Relaxed structures from a DFT study of the reaction NH2* + MeOH → OMe* + NH3 (surface group's replacement) on GaN(10-10), with one NH2 on each top Ga and one H on each top N

They can include metastable forms, forms that only their symmetry keeps from distorting, and reference structures, such as a clean host or a free molecule. Many lattices were held, and may come from another functional. Learned potentials proposed many of the starting structures, and made any amorphous part.

A slab (48 Ga, 36 H and 60 N atoms), relaxed in r2SCAN+rVV10 with the first 72 atoms held:
144
Lattice="10.8451 0 0 -4.9375 9.0948 0 0 0 30" pbc="T T F"
H 2.153 0.94 6
H 4.947 2.454 6.001
H 7.739 3.969 6
H -0.313 5.485 6.001
H 2.476 7.002 6
H 5.27 8.517 6.001
H 4.32 0.944 6.148
H 7.113 2.458 6.148
H -0.94 3.975 6.149
H 1.854 5.49 6.149
H 4.644 7.007 6.148
H -3.407 8.523 6.148
N 1.445 0.383 6.471
N 4.237 1.899 6.471
N 7.03 3.414 6.471
N -1.023 4.93 6.472
N 1.769 6.446 6.472
N 4.561 7.962 6.471
H 8.385 1.216 7.479
H 0.332 2.733 7.479
H 3.125 4.248 7.479
H 5.918 5.764 7.479
H -2.136 7.279 7.479
H 0.656 8.796 7.479
Ga 1.394 0.711 8.309
Ga 4.186 2.227 8.309
Ga 6.978 3.742 8.309
Ga -1.074 5.258 8.31
Ga 1.718 6.775 8.31
Ga 4.51 8.29 8.309
N 8.537 0.934 8.448
N 0.484 2.45 8.448
N 3.276 3.966 8.448
N 6.068 5.481 8.448
N -1.985 6.997 8.448
N 0.807 8.513 8.448
Ga 6.809 0.778 9.312
N 3.084 0.95 9.274
Ga -1.244 2.294 9.312
N 5.876 2.466 9.274
Ga 1.548 3.81 9.312
N 8.668 3.982 9.274
Ga 4.341 5.326 9.312
N 0.615 5.498 9.275
Ga -3.712 6.842 9.312
N 3.407 7.013 9.274
Ga -0.92 8.357 9.312
N 6.199 8.529 9.274
N 7.122 0.198 11.128
Ga 2.79 1.514 11.105
N -0.93 1.714 11.127
Ga 5.582 3.03 11.106
N 1.862 3.23 11.127
Ga 8.374 4.546 11.106
N 4.654 4.746 11.127
Ga 0.321 6.062 11.106
N -3.399 6.261 11.127
Ga 3.113 7.577 11.106
N -0.607 7.777 11.128
Ga 5.905 9.093 11.105
Ga 5.421 0.001 12.048
N 1.697 0.198 12.031
Ga 8.213 1.517 12.047
N 4.49 1.714 12.031
Ga 0.16 3.033 12.048
N 7.282 3.229 12.032
Ga 2.952 4.549 12.048
N -0.771 4.745 12.031
Ga 5.744 6.064 12.048
N 2.021 6.261 12.031
Ga -2.309 7.58 12.048
N 4.813 7.777 12.031
Ga 1.395 0.759 13.866
N 8.517 0.956 13.879
Ga 4.186 2.277 13.867
N 0.464 2.471 13.879
Ga 6.98 3.789 13.866
N 3.255 3.988 13.88
Ga -1.073 5.306 13.866
N 6.048 5.503 13.88
Ga 1.718 6.825 13.866
N -2.006 7.018 13.879
Ga 4.511 8.338 13.866
N 0.786 8.536 13.88
Ga 6.817 0.757 14.807
N 3.095 0.958 14.792
Ga 9.608 2.273 14.805
N 5.888 2.473 14.791
Ga 1.554 3.789 14.805
N -2.164 3.989 14.791
Ga 4.348 5.305 14.805
N 0.628 5.506 14.792
Ga 7.139 6.82 14.806
N 3.419 7.021 14.793
Ga -0.915 8.337 14.805
N -4.633 8.536 14.793
Ga -0.009 0.019 16.613
N 7.112 0.197 16.637
Ga 2.781 1.537 16.613
N 9.904 1.714 16.636
Ga 5.577 3.053 16.611
N 1.849 3.23 16.636
Ga -2.478 4.566 16.611
N 4.643 4.746 16.636
Ga 0.313 6.084 16.612
N 7.435 6.262 16.637
Ga 3.108 7.599 16.615
N -0.619 7.778 16.636
N 1.716 0.179 17.5
N 4.507 1.696 17.495
N 7.301 3.209 17.495
N -0.754 4.727 17.496
N 2.039 6.24 17.498
N 4.833 7.756 17.502
Ga 8.22 1.481 17.603
Ga 0.162 3.001 17.6
Ga 2.959 4.508 17.602
Ga 5.751 6.028 17.603
Ga -2.304 7.546 17.603
Ga 0.486 9.062 17.6
H 1.538 0.55 18.44
H 4.323 2.074 18.433
H 7.122 3.587 18.433
H -0.937 5.104 18.434
H 1.864 6.609 18.44
H 4.647 8.137 18.438
N 8.533 0.815 19.345
N 3.273 3.838 19.342
N 6.075 5.347 19.338
N -1.985 6.874 19.342
N 0.471 2.356 19.351
N 0.795 8.429 19.356
H 7.791 0.162 19.602
H -0.225 1.649 19.589
H 2.531 3.186 19.602
H 5.364 4.659 19.587
H -2.703 6.194 19.593
H 0.103 7.72 19.599
H 5.658 0.057 20.067
H 8.547 1.531 20.066
H 0.403 3.073 20.067
H 3.292 4.552 20.065
H 6.066 6.045 20.076
H -1.992 7.58 20.072

A slab (1 C, 48 Ga, 37 H, 59 N and 1 O atoms), relaxed in r2SCAN+rVV10 with the first 72 atoms held:
146
Lattice="10.8451 0 0 -4.9375 9.0948 0 0 0 30" pbc="T T F"
H 2.153 0.94 6
H 4.947 2.454 6.001
H 7.739 3.969 6
H -0.313 5.485 6.001
H 2.476 7.003 6
H 5.271 8.517 6.001
H 4.32 0.944 6.148
H 7.113 2.458 6.148
H -0.94 3.975 6.149
H 1.854 5.49 6.149
H 4.644 7.007 6.148
H -3.407 8.523 6.148
N 1.445 0.383 6.471
N 4.237 1.899 6.471
N 7.03 3.414 6.471
N -1.023 4.93 6.472
N 1.769 6.446 6.472
N 4.561 7.962 6.471
H 8.385 1.216 7.479
H 0.332 2.733 7.479
H 3.125 4.248 7.479
H 5.918 5.764 7.479
H -2.135 7.279 7.479
H 0.656 8.796 7.479
Ga 1.394 0.711 8.309
Ga 4.186 2.227 8.309
Ga 6.979 3.743 8.309
Ga -1.074 5.258 8.309
Ga 1.718 6.775 8.31
Ga 4.51 8.29 8.309
N 8.537 0.934 8.448
N 0.484 2.45 8.448
N 3.276 3.966 8.448
N 6.068 5.481 8.448
N -1.985 6.997 8.448
N 0.807 8.513 8.448
Ga 6.809 0.778 9.312
N 3.084 0.95 9.274
Ga -1.244 2.294 9.312
N 5.876 2.466 9.274
Ga 1.548 3.81 9.312
N 8.668 3.982 9.274
Ga 4.341 5.326 9.312
N 0.615 5.498 9.275
Ga -3.712 6.841 9.312
N 3.407 7.013 9.274
Ga -0.92 8.357 9.312
N 6.199 8.529 9.274
N 7.122 0.198 11.127
Ga 2.79 1.514 11.105
N -0.93 1.714 11.127
Ga 5.582 3.03 11.106
N 1.862 3.23 11.127
Ga 8.374 4.546 11.106
N 4.654 4.745 11.127
Ga 0.321 6.062 11.106
N -3.399 6.261 11.127
Ga 3.113 7.577 11.106
N -0.607 7.777 11.128
Ga 5.905 9.093 11.105
Ga 5.421 0.001 12.048
N 1.697 0.198 12.031
Ga 8.213 1.517 12.047
N 4.489 1.714 12.031
Ga 0.16 3.033 12.048
N 7.282 3.229 12.032
Ga 2.952 4.549 12.048
N -0.771 4.745 12.031
Ga 5.745 6.064 12.048
N 2.021 6.261 12.031
Ga -2.309 7.58 12.048
N 4.813 7.777 12.031
Ga 1.395 0.754 13.866
N 8.518 0.956 13.878
Ga 4.183 2.276 13.866
N 0.468 2.471 13.879
Ga 6.978 3.788 13.867
N 3.257 3.989 13.88
Ga -1.075 5.305 13.866
N 6.051 5.503 13.879
Ga 1.716 6.82 13.868
N -2.004 7.019 13.88
Ga 4.508 8.335 13.866
N 0.787 8.533 13.878
Ga 6.816 0.754 14.795
N 3.095 0.955 14.788
Ga -1.231 2.276 14.798
N 5.885 2.47 14.793
Ga 1.558 3.788 14.809
N 8.678 3.987 14.793
Ga 4.352 5.305 14.805
N 0.624 5.5 14.793
Ga -3.702 6.82 14.807
N 3.418 7.017 14.794
Ga -0.912 8.335 14.808
N 6.206 8.531 14.79
Ga -0.006 0.015 16.614
N 7.123 0.194 16.627
Ga 2.775 1.528 16.612
N -0.928 1.716 16.629
Ga 5.564 3.053 16.613
N 1.866 3.237 16.638
Ga -2.476 4.568 16.615
N 4.658 4.758 16.638
Ga 0.31 6.072 16.617
N -3.394 6.268 16.638
Ga 3.103 7.585 16.616
N -0.601 7.778 16.637
N 1.713 0.161 17.484
Ga 8.222 1.504 17.534
N 4.499 1.687 17.496
N 7.291 3.209 17.494
N -0.755 4.705 17.507
N 2.03 6.23 17.499
N 4.818 7.761 17.51
Ga 0.194 2.986 17.612
Ga 2.98 4.519 17.606
Ga 5.773 6.043 17.607
Ga -2.281 7.558 17.606
Ga 0.507 9.065 17.603
H 1.482 0.582 18.402
H 4.278 2.036 18.437
H 7.074 3.559 18.435
H -0.973 5.056 18.447
H 1.814 6.599 18.435
H 4.642 8.116 18.455
O 8.515 0.959 19.278
N 0.612 2.226 19.276
N 6.172 5.411 19.342
N -1.897 6.928 19.349
N 0.928 8.447 19.34
N 3.355 3.915 19.355
H 4.317 4.137 19.606
H 7.131 5.657 19.592
H -0.924 7.115 19.589
H 1.855 8.802 19.584
H 1.365 2.676 19.785
H -0.166 2.035 19.894
H 2.771 4.333 20.074
H 5.58 5.786 20.077
H -2.456 7.369 20.075
H 0.299 8.789 20.06
H 8.561 2.827 20.239
C 8.109 1.825 20.319
H 7.016 1.963 20.349
H 8.416 1.398 21.281

A slab (1 C, 48 Ga, 37 H, 59 N and 1 O atoms), relaxed in r2SCAN+rVV10 with the first 72 atoms held:
146
Lattice="10.8451 0 0 -4.9375 9.0948 0 0 0 30" pbc="T T F"
H 2.153 0.94 6
H 4.947 2.454 6.001
H 7.739 3.969 6
H -0.313 5.485 6.001
H 2.476 7.003 6
H 5.271 8.517 6.001
H 4.32 0.944 6.148
H 7.113 2.458 6.148
H -0.94 3.975 6.149
H 1.854 5.49 6.149
H 4.644 7.007 6.148
H -3.407 8.523 6.148
N 1.445 0.383 6.471
N 4.237 1.899 6.471
N 7.03 3.414 6.471
N -1.023 4.93 6.472
N 1.769 6.446 6.472
N 4.561 7.962 6.471
H 8.385 1.216 7.479
H 0.332 2.733 7.479
H 3.125 4.248 7.479
H 5.918 5.764 7.479
H -2.135 7.279 7.479
H 0.656 8.796 7.479
Ga 1.394 0.711 8.309
Ga 4.186 2.227 8.309
Ga 6.979 3.743 8.309
Ga -1.074 5.258 8.309
Ga 1.718 6.775 8.31
Ga 4.51 8.29 8.309
N 8.537 0.934 8.448
N 0.484 2.45 8.448
N 3.276 3.966 8.448
N 6.068 5.481 8.448
N -1.985 6.997 8.448
N 0.807 8.513 8.448
Ga 6.809 0.778 9.312
N 3.084 0.95 9.274
Ga -1.244 2.294 9.312
N 5.876 2.466 9.274
Ga 1.548 3.81 9.312
N 8.668 3.982 9.274
Ga 4.341 5.326 9.312
N 0.615 5.498 9.275
Ga -3.712 6.841 9.312
N 3.407 7.013 9.274
Ga -0.92 8.357 9.312
N 6.199 8.529 9.274
N 7.122 0.198 11.127
Ga 2.79 1.514 11.105
N -0.93 1.714 11.127
Ga 5.582 3.03 11.106
N 1.862 3.23 11.127
Ga 8.374 4.546 11.106
N 4.654 4.745 11.127
Ga 0.321 6.062 11.106
N -3.399 6.261 11.127
Ga 3.113 7.577 11.106
N -0.607 7.777 11.128
Ga 5.905 9.093 11.105
Ga 5.421 0.001 12.048
N 1.697 0.198 12.031
Ga 8.213 1.517 12.047
N 4.489 1.714 12.031
Ga 0.16 3.033 12.048
N 7.282 3.229 12.032
Ga 2.952 4.549 12.048
N -0.771 4.745 12.031
Ga 5.745 6.064 12.048
N 2.021 6.261 12.031
Ga -2.309 7.58 12.048
N 4.813 7.777 12.031
Ga 1.396 0.757 13.867
N 8.517 0.956 13.878
Ga 4.184 2.276 13.867
N 0.466 2.47 13.877
Ga 6.978 3.789 13.867
N 3.254 3.988 13.879
Ga -1.074 5.307 13.865
N 6.048 5.502 13.88
Ga 1.718 6.822 13.867
N -2.007 7.019 13.88
Ga 4.511 8.336 13.866
N 0.785 8.533 13.879
Ga 6.814 0.755 14.797
N 3.096 0.957 14.794
Ga -1.233 2.275 14.796
N 5.886 2.471 14.793
Ga 1.555 3.788 14.807
N -2.165 3.988 14.792
Ga 4.348 5.303 14.806
N 0.625 5.502 14.789
Ga 7.139 6.819 14.807
N 3.422 7.02 14.79
Ga -0.915 8.336 14.809
N 6.21 8.534 14.795
Ga -0.004 0.016 16.615
N 7.12 0.196 16.628
Ga 2.786 1.53 16.618
N -0.93 1.714 16.628
Ga 5.565 3.049 16.615
N 1.852 3.223 16.636
Ga -2.478 4.572 16.612
N 4.64 4.744 16.638
Ga 0.315 6.085 16.612
N 7.431 6.263 16.639
Ga 3.106 7.588 16.614
N -0.62 7.779 16.639
N 1.715 0.178 17.5
Ga 8.218 1.504 17.534
N 4.513 1.679 17.506
N 7.293 3.212 17.493
N -0.756 4.726 17.497
N 2.042 6.229 17.483
N 4.827 7.762 17.511
Ga 0.169 3.002 17.604
Ga 2.951 4.511 17.605
Ga 5.748 6.024 17.607
Ga -2.304 7.547 17.607
Ga 0.507 9.044 17.61
H 1.522 0.559 18.436
H 4.34 2.052 18.447
H 7.119 3.585 18.434
H -0.929 5.103 18.437
H 1.816 6.652 18.401
H 4.625 8.103 18.456
O 8.515 0.965 19.28
N 0.457 2.31 19.34
N 3.273 3.847 19.349
N 6.059 5.344 19.342
N 0.916 8.281 19.274
N -1.998 6.9 19.354
H -0.347 1.73 19.586
H 2.588 3.132 19.59
H 5.327 4.678 19.593
H -2.707 6.211 19.605
H 0.128 7.901 19.788
H 1.504 8.828 19.89
H 0.519 3.025 20.06
H 3.206 4.556 20.074
H 6.072 6.046 20.076
H -2.03 7.614 20.076
H 6.917 1.946 20.23
C 8.003 1.776 20.318
H 8.485 2.768 20.355
H 8.184 1.284 21.281

A slab (1 C, 48 Ga, 37 H, 59 N and 1 O atoms), relaxed in r2SCAN+rVV10 with the first 72 atoms held:
146
Lattice="10.8451 0 0 -4.9375 9.0948 0 0 0 30" pbc="T T F"
H 2.153 0.94 6
H 4.947 2.454 6.001
H 7.739 3.969 6
H -0.313 5.485 6.001
H 2.476 7.003 6
H 5.271 8.517 6.001
H 4.32 0.944 6.148
H 7.113 2.458 6.148
H -0.94 3.975 6.149
H 1.854 5.49 6.149
H 4.644 7.007 6.148
H -3.407 8.523 6.148
N 1.445 0.383 6.471
N 4.237 1.899 6.471
N 7.03 3.414 6.471
N -1.023 4.93 6.472
N 1.769 6.446 6.472
N 4.561 7.962 6.471
H 8.385 1.216 7.479
H 0.332 2.733 7.479
H 3.125 4.248 7.479
H 5.918 5.764 7.479
H -2.135 7.279 7.479
H 0.656 8.796 7.479
Ga 1.394 0.711 8.309
Ga 4.186 2.227 8.309
Ga 6.979 3.743 8.309
Ga -1.074 5.258 8.309
Ga 1.718 6.775 8.31
Ga 4.51 8.29 8.309
N 8.537 0.934 8.448
N 0.484 2.45 8.448
N 3.276 3.966 8.448
N 6.068 5.481 8.448
N -1.985 6.997 8.448
N 0.807 8.513 8.448
Ga 6.809 0.778 9.312
N 3.084 0.95 9.274
Ga -1.244 2.294 9.312
N 5.876 2.466 9.274
Ga 1.548 3.81 9.312
N 8.668 3.982 9.274
Ga 4.341 5.326 9.312
N 0.615 5.498 9.275
Ga -3.712 6.841 9.312
N 3.407 7.013 9.274
Ga -0.92 8.357 9.312
N 6.199 8.529 9.274
N 7.122 0.198 11.127
Ga 2.79 1.514 11.105
N -0.93 1.714 11.127
Ga 5.582 3.03 11.106
N 1.862 3.23 11.127
Ga 8.374 4.546 11.106
N 4.654 4.745 11.127
Ga 0.321 6.062 11.106
N -3.399 6.261 11.127
Ga 3.113 7.577 11.106
N -0.607 7.777 11.128
Ga 5.905 9.093 11.105
Ga 5.421 0.001 12.048
N 1.697 0.198 12.031
Ga 8.213 1.517 12.047
N 4.489 1.714 12.031
Ga 0.16 3.033 12.048
N 7.282 3.229 12.032
Ga 2.952 4.549 12.048
N -0.771 4.745 12.031
Ga 5.745 6.064 12.048
N 2.021 6.261 12.031
Ga -2.309 7.58 12.048
N 4.813 7.777 12.031
Ga 1.395 0.755 13.866
N 8.519 0.956 13.878
Ga 4.185 2.275 13.867
N 0.469 2.472 13.878
Ga 6.978 3.789 13.867
N 3.258 3.989 13.88
Ga -1.074 5.305 13.867
N 6.05 5.503 13.88
Ga 1.717 6.821 13.868
N -2.004 7.019 13.88
Ga 4.509 8.335 13.866
N 0.788 8.534 13.878
Ga 6.817 0.755 14.798
N 3.095 0.953 14.79
Ga -1.231 2.277 14.798
N 5.886 2.47 14.794
Ga 1.558 3.791 14.807
N 8.677 3.987 14.793
Ga 4.351 5.304 14.808
N 0.625 5.503 14.791
Ga -3.702 6.82 14.807
N 3.418 7.017 14.795
Ga -0.91 8.334 14.808
N 6.208 8.532 14.793
Ga 10.833 0.014 16.612
N 7.126 0.193 16.629
Ga 2.781 1.535 16.61
N -0.926 1.716 16.628
Ga 5.568 3.051 16.616
N 1.867 3.236 16.634
Ga -2.476 4.568 16.616
N 4.659 4.756 16.641
Ga 0.314 6.071 16.617
N -3.396 6.268 16.639
Ga 3.102 7.583 16.619
N -0.597 7.778 16.637
N 1.712 0.165 17.486
Ga 8.227 1.501 17.54
N 4.502 1.683 17.494
N 7.294 3.206 17.498
N -0.755 4.708 17.489
N 2.034 6.226 17.503
N 4.819 7.759 17.512
Ga 0.195 2.991 17.609
Ga 2.981 4.511 17.611
Ga 5.772 6.04 17.609
Ga -2.274 7.549 17.602
Ga 0.51 9.065 17.607
H 1.516 0.533 18.422
H 4.277 2.05 18.429
H 7.078 3.554 18.44
H -0.95 5.027 18.445
H 1.814 6.591 18.439
H 4.635 8.114 18.456
O 8.553 0.943 19.274
N 3.355 3.842 19.334
N 6.16 5.41 19.346
N 0.936 8.441 19.338
N 0.477 2.526 19.389
N -1.911 6.942 19.352
H 4.281 4.13 19.646
H 7.119 5.647 19.603
H -0.941 7.117 19.609
H 1.868 8.781 19.581
H 1.433 2.434 19.711
H -0.116 1.801 19.776
H 2.693 4.128 20.048
H 5.565 5.784 20.08
H -2.482 7.365 20.078
H 0.315 8.782 20.066
C 8.13 1.798 20.324
H 7.038 1.947 20.324
H 8.608 2.787 20.276
H 8.403 1.345 21.284

A slab (1 C, 48 Ga, 37 H, 59 N and 1 O atoms), relaxed in r2SCAN+rVV10 with the first 72 atoms held:
146
Lattice="10.8451 0 0 -4.9375 9.0948 0 0 0 30" pbc="T T F"
H 2.153 0.94 6
H 4.947 2.454 6.001
H 7.739 3.969 6
H -0.313 5.485 6.001
H 2.476 7.002 6
H 5.27 8.517 6.001
H 4.32 0.944 6.148
H 7.113 2.458 6.148
H -0.94 3.975 6.149
H 1.854 5.49 6.149
H 4.644 7.007 6.148
H -3.407 8.523 6.148
N 1.445 0.383 6.471
N 4.237 1.899 6.471
N 7.03 3.414 6.471
N -1.023 4.93 6.472
N 1.769 6.446 6.472
N 4.561 7.962 6.471
H 8.385 1.216 7.479
H 0.332 2.733 7.479
H 3.125 4.248 7.479
H 5.918 5.764 7.479
H -2.136 7.279 7.479
H 0.656 8.796 7.479
Ga 1.394 0.711 8.309
Ga 4.186 2.227 8.309
Ga 6.978 3.742 8.309
Ga -1.074 5.258 8.31
Ga 1.718 6.775 8.31
Ga 4.51 8.29 8.309
N 8.537 0.934 8.448
N 0.484 2.45 8.448
N 3.276 3.966 8.448
N 6.068 5.481 8.448
N -1.985 6.997 8.448
N 0.807 8.513 8.448
Ga 6.809 0.778 9.312
N 3.084 0.95 9.274
Ga -1.244 2.294 9.312
N 5.876 2.466 9.274
Ga 1.548 3.81 9.312
N 8.668 3.982 9.274
Ga 4.341 5.326 9.312
N 0.615 5.498 9.275
Ga -3.712 6.842 9.312
N 3.407 7.013 9.274
Ga -0.92 8.357 9.312
N 6.199 8.529 9.274
N 7.122 0.198 11.128
Ga 2.79 1.514 11.105
N -0.93 1.714 11.127
Ga 5.582 3.03 11.106
N 1.862 3.23 11.127
Ga 8.374 4.546 11.106
N 4.654 4.746 11.127
Ga 0.321 6.062 11.106
N -3.399 6.261 11.127
Ga 3.113 7.577 11.106
N -0.607 7.777 11.128
Ga 5.905 9.093 11.105
Ga 5.421 0.001 12.048
N 1.697 0.198 12.031
Ga 8.213 1.517 12.047
N 4.49 1.714 12.031
Ga 0.16 3.033 12.048
N 7.282 3.229 12.032
Ga 2.952 4.549 12.048
N -0.771 4.745 12.031
Ga 5.744 6.064 12.048
N 2.021 6.261 12.031
Ga -2.309 7.58 12.048
N 4.813 7.777 12.031
Ga 1.397 0.756 13.867
N 8.518 0.956 13.878
Ga 4.185 2.276 13.867
N 0.467 2.47 13.878
Ga 6.979 3.789 13.867
N 3.255 3.987 13.879
Ga -1.073 5.306 13.865
N 6.049 5.502 13.88
Ga 1.718 6.821 13.868
N -2.006 7.019 13.88
Ga 4.512 8.336 13.866
N 0.785 8.532 13.879
Ga 6.815 0.754 14.797
N 3.097 0.957 14.794
Ga -1.232 2.275 14.797
N 5.887 2.47 14.793
Ga 1.556 3.787 14.808
N -2.165 3.988 14.793
Ga 4.349 5.302 14.806
N 0.625 5.502 14.789
Ga 7.14 6.819 14.807
N 3.423 7.019 14.789
Ga -0.915 8.335 14.81
N 6.211 8.534 14.795
Ga -0.003 0.015 16.616
N 7.121 0.195 16.628
Ga 2.787 1.529 16.618
N -0.93 1.713 16.629
Ga 5.565 3.048 16.615
N 1.853 3.223 16.636
Ga -2.477 4.572 16.613
N 4.642 4.743 16.637
Ga 0.316 6.084 16.613
N 7.432 6.263 16.639
Ga 3.107 7.587 16.614
N -0.619 7.779 16.64
N 1.716 0.177 17.502
Ga 8.218 1.503 17.535
N 4.514 1.678 17.506
N 7.294 3.212 17.493
N -0.755 4.726 17.497
N 2.043 6.227 17.483
N 4.828 7.762 17.511
Ga 0.17 3.002 17.605
Ga 2.953 4.51 17.606
Ga 5.749 6.024 17.606
Ga -2.303 7.546 17.608
Ga 0.509 9.043 17.61
H 1.524 0.559 18.437
H 4.34 2.052 18.446
H 7.12 3.584 18.435
H -0.929 5.106 18.436
H 1.816 6.65 18.401
H 4.626 8.101 18.456
O 8.509 0.968 19.283
N 0.459 2.313 19.341
N 3.275 3.844 19.347
N 6.059 5.348 19.343
N 0.935 8.291 19.274
N -1.994 6.892 19.351
H -0.34 1.725 19.585
H 2.585 3.133 19.588
H 5.332 4.677 19.593
H -2.708 6.209 19.605
H 0.157 7.944 19.824
H 1.563 8.832 19.855
H 0.509 3.029 20.06
H 3.214 4.552 20.074
H 6.065 6.052 20.076
H -2.01 7.602 20.077
C 8.018 1.797 20.318
H 6.93 1.959 20.25
H 8.496 2.79 20.324
H 8.223 1.324 21.285

A slab (1 C, 48 Ga, 37 H, 59 N and 1 O atoms), relaxed in r2SCAN+rVV10 with the first 72 atoms held:
146
Lattice="10.8451 0 0 -4.9375 9.0948 0 0 0 30" pbc="T T F"
H 2.153 0.94 6
H 4.947 2.454 6.001
H 7.739 3.969 6
H -0.313 5.485 6.001
H 2.476 7.002 6
H 5.27 8.517 6.001
H 4.32 0.944 6.148
H 7.113 2.458 6.148
H -0.94 3.975 6.149
H 1.854 5.49 6.149
H 4.644 7.007 6.148
H -3.407 8.523 6.148
N 1.445 0.383 6.471
N 4.237 1.899 6.471
N 7.03 3.414 6.471
N -1.023 4.93 6.472
N 1.769 6.446 6.472
N 4.561 7.962 6.471
H 8.385 1.216 7.479
H 0.332 2.733 7.479
H 3.125 4.248 7.479
H 5.918 5.764 7.479
H -2.136 7.279 7.479
H 0.656 8.796 7.479
Ga 1.394 0.711 8.309
Ga 4.186 2.227 8.309
Ga 6.978 3.742 8.309
Ga -1.074 5.258 8.31
Ga 1.718 6.775 8.31
Ga 4.51 8.29 8.309
N 8.537 0.934 8.448
N 0.484 2.45 8.448
N 3.276 3.966 8.448
N 6.068 5.481 8.448
N -1.985 6.997 8.448
N 0.807 8.513 8.448
Ga 6.809 0.778 9.312
N 3.084 0.95 9.274
Ga -1.244 2.294 9.312
N 5.876 2.466 9.274
Ga 1.548 3.81 9.312
N 8.668 3.982 9.274
Ga 4.341 5.326 9.312
N 0.615 5.498 9.275
Ga -3.712 6.842 9.312
N 3.407 7.013 9.274
Ga -0.92 8.357 9.312
N 6.199 8.529 9.274
N 7.122 0.198 11.128
Ga 2.79 1.514 11.105
N -0.93 1.714 11.127
Ga 5.582 3.03 11.106
N 1.862 3.23 11.127
Ga 8.374 4.546 11.106
N 4.654 4.746 11.127
Ga 0.321 6.062 11.106
N -3.399 6.261 11.127
Ga 3.113 7.577 11.106
N -0.607 7.777 11.128
Ga 5.905 9.093 11.105
Ga 5.421 0.001 12.048
N 1.697 0.198 12.031
Ga 8.213 1.517 12.047
N 4.49 1.714 12.031
Ga 0.16 3.033 12.048
N 7.282 3.229 12.032
Ga 2.952 4.549 12.048
N -0.771 4.745 12.031
Ga 5.744 6.064 12.048
N 2.021 6.261 12.031
Ga -2.309 7.58 12.048
N 4.813 7.777 12.031
Ga 1.397 0.758 13.867
N 8.517 0.957 13.878
Ga 4.185 2.278 13.866
N 0.467 2.471 13.878
Ga 6.978 3.791 13.867
N 3.255 3.989 13.88
Ga -1.073 5.307 13.865
N 6.048 5.503 13.88
Ga 1.718 6.823 13.868
N -2.006 7.02 13.88
Ga 4.511 8.338 13.865
N 0.785 8.534 13.88
Ga 6.814 0.757 14.798
N 3.097 0.959 14.793
Ga -1.233 2.276 14.797
N 5.886 2.473 14.794
Ga 1.556 3.79 14.807
N -2.165 3.99 14.794
Ga 4.347 5.305 14.807
N 0.624 5.504 14.79
Ga 7.139 6.82 14.806
N 3.422 7.022 14.79
Ga -0.915 8.337 14.81
N 6.21 8.536 14.794
Ga -0.006 0.018 16.615
N 7.118 0.198 16.629
Ga 2.785 1.535 16.616
N -0.932 1.716 16.629
Ga 5.565 3.051 16.615
N 1.852 3.228 16.637
Ga -2.478 4.573 16.614
N 4.641 4.746 16.639
Ga 0.315 6.086 16.614
N 7.432 6.265 16.639
Ga 3.105 7.592 16.614
N -0.62 7.779 16.639
N 1.714 0.182 17.494
Ga 8.216 1.505 17.536
N 4.513 1.681 17.505
N 7.293 3.214 17.495
N -0.756 4.727 17.502
N 2.042 6.232 17.483
N 4.827 7.765 17.51
Ga 0.17 3.001 17.606
Ga 2.951 4.516 17.606
Ga 5.749 6.027 17.608
Ga -2.307 7.551 17.605
Ga 0.505 9.044 17.612
H 1.522 0.563 18.43
H 4.341 2.053 18.447
H 7.117 3.589 18.435
H -0.927 5.1 18.444
H 1.815 6.655 18.401
H 4.625 8.106 18.455
O 8.514 0.962 19.28
N 0.468 2.295 19.336
N 6.061 5.343 19.341
N 0.919 8.284 19.275
N 3.275 3.857 19.351
N -2.01 6.939 19.366
H -0.333 1.711 19.581
H 2.597 3.135 19.592
H 5.326 4.68 19.591
H -2.705 6.237 19.618
H 0.132 7.919 19.8
H 1.526 8.825 19.878
H 0.532 3.002 20.063
H 3.199 4.567 20.074
H 6.079 6.042 20.078
H -2.081 7.671 20.067
C 8.032 1.783 20.325
H 6.941 1.934 20.277
H 8.499 2.782 20.326
H 8.259 1.311 21.288
